Computed values

Calculations on SnGa4Zn4 in #12 with r2SCAN yield a C_abs/V of a small sphere in water (400–700 nm) of 5.0 μm²/μm³ and a C_abs/V of a small sphere in water (700–1350 nm) of 1.5 μm²/μm³.